| Compound | Symmetry | System | Theory | Remark | Result |
|---|---|---|---|---|---|
| W | Pm-3n | interstitial S, most stable site, S next to 5 W, S taken from S2 gas | r2SCAN meta-GGA | not checked against measurements | solution energy E_sol excluding zero-point energy 3.40 eV; dissolution energy including zero-point vibrational energy 3.46 eV |
| Ta | Im-3m | iron impurity atoms dissolved | optB86b-vdW on r²SCAN geometries | the same calculation in r2SCAN missed its lab check on differences between solutes | equilibrium activation energy for diffusion by the vacancy mechanism, relative to its most stable site 4.38 eV |
| p(2×2) asymmetric-dimer phase of clean Si0.5Ge0.5(100) | - | surface Si atom (bonded to Si and 2 Ge, and to C of the adsorbate; 0.5 Å below the adsorbate-free surface's top heavy atom) beside intact adsorbed C2H4, θ = 0.82 nm⁻² | r²SCAN ΔSCF on r²SCAN+rVV10 geometries | one random arrangement of the alloy | Si 2p3/2 BE (vs. E_vac of the adsorbate-free surface, one-point calibration to experiment) 103.97 eV; ΔBE(Si 2p3/2) vs. the substrate peak -0.23 eV; Si 2p3/2 initial-state shift vs. the substrate line -0.36 eV; core-hole screening contribution to the Si 2p3/2 BE shift relative to the substrate signal 0.13 eV |
| α-AlF3(01-12) with a single AlF3 ad-unit | - | ligand transfer F* + GaCl3 → Cl* + GaFCl2, which hands Cl to the added Al atom (originally bonded to 5 F), lateral cell area of 1.92 nm² | RPBE//r²SCAN+rVV10 | r2SCAN+rVV10 missed its lab check on barriers; a higher saddle may lie on the way; a lower path may exist; the barrier may be largely the molecule's release from another site | activation barrier relative to the adsorbed state 1.24 eV; transition-state energy relative to the separated reactants 0.82 eV; Ea,rev (from the adsorbed products) 0.56 eV |